Calculated properties

## ordered Sr0.5Ca0.5F2 (#141)
r²SCAN results
magnetic moment: 0.00 Bohr magnetons per atom

## WTa (#221)
GGA-PBEsol results
crystallographic density Dx: 18.35 g/cc
density of states at the Fermi level: 0.74 per eV per atom

## BaLaMgO5B (#100)
HSE results
calculated smallest direct gap: 5.52 eV

## Co2NiZn2Se5 (#115)
r²SCAN results
crystallographic density Dx: 5.48 g/cc
energy relative to the most stable decomposition products: 38 meV per atom
cohesive energy of the solid: 3.47 eV per atom
density of states at the Fermi level: 0.21 per eV per atom

## TlOs2Mn4Te2 (#139)
r²SCAN results
largest atomic magnetic moment: 3.55 μ_B
volume magnetization μ0M: 0.00 T
magnitude of the spin polarization at the Fermi level: 0.0 %
energy gain of the FM state over the most stable alternative spin configuration: -225.2 meV per magnetic atom

## Ca4LiSbAs2O (#140)
r2SCAN+rVV10 results
magnetic moment: 0.00 Bohr magnetons per atom

## BaSrB2O5 (I4/mcm)
HSE results
calculated smallest direct gap: 5.64 eV

## Cr2NdAsO (#141)
r²SCAN results
remark: 4f moments left out
magnetic moment: 0.00 Bohr magnetons per atom